[r²SCAN] Ba12Hf6Zr5TiO36 (space group P-3m1, trigonal): static dielectric constant κ = 56.2
[r²SCAN, with independent particles] HfIr6InB (space group F-43m, cubic): imaginary part of the film's refractive index at 193 nm = 2.17, n_film(193 nm) = 2.05, thickness for OD 3 at 193 nm = 48 nm
[r²SCAN] KBa2SrTi2Ta2O12 (space group P-4m2, tetragonal): G = 115 GPa, Young's modulus (Y) = 285 GPa
[r²SCAN] ScTc2SiC (space group Cmcm, orthorhombic), (131) face: work function φ = 4.34 eV
[r²SCAN] Hf9Ti2Sn5O32 (space group P2, monoclinic): G = 84 GPa, Young's modulus (Y) = 220 GPa
[r²SCAN] KTa(BO3)2 (space group R-3, rhombohedral), (0001) face: ionization potential (IP) = 4.94 eV
[Boltzmann equation in PET-MAD, on a structure that the potential relaxed and DFT didn't] CdP4 (space group P21/c), temperature: 300: ratio of coherences' conductivity κ_C to total lattice thermal conductivity at 300 K (Boltzmann equation, machine-learned force field) = 11.13 %, four-phonon scattering fraction for heat-carrying phonons at 300 K (BTE, MLIP) = 13.3 %, phonon mean free path at 50% cumulative lattice thermal conductivity at 300 K (BTE, machine-learning potential) = 3.0 nm, κ_lat (a axis, 300 K, MLIP-BTE) = 0.86 W/(m K), κ_ph,b (300 K, MLIP + BTE) = 1.50 W/(m K), lattice thermal conductivity along [001] at 300 K obtained by solving the BTE with MLIP force constants = 1.23 W/(m K)
[r²SCAN] Y3BiN2 (space group P6_3/mmc, hexagonal): volume = 19.0 Å³/atom
[r²SCAN+rVV10] FeRhO2(OH)2 (space group R3m, rhombohedral): calculated band gap = 0.73 eV
[r²SCAN] Mo2Pt (space group Cmcm, orthorhombic), (001) face: work function φ = 4.66 eV
[r²SCAN] Cs4HfZnBi2Te2 (space group Pccm, orthorhombic): E_form = -0.78 eV per atom
[Boltzmann equation in the hybrid HSE06] 2H-SiC, temperature: 300: average lattice thermal conductivity at 300 K from the Boltzmann transport equation (HSE06) = 529.95 W/(m K), smallest eigenvalue of κ_lat (HSE06, phonon BTE, T = 300 K) = 481.74 W/(m K), ratio of largest to smallest principal lattice thermal conductivity at 300 K from the phonon Boltzmann equation at the HSE06 level = 1.15, average phonon linewidth as a percentage of frequency at 300 K from a BTE calculation at the HSE06 level = 0.13 %, relative coherence contribution to the lattice thermal conductivity at 300 K (BTE, HSE06) = 0.01 % [measured: SiC (phase not stated): thermal conductivity 4.9 W/(cm K) (approximate)]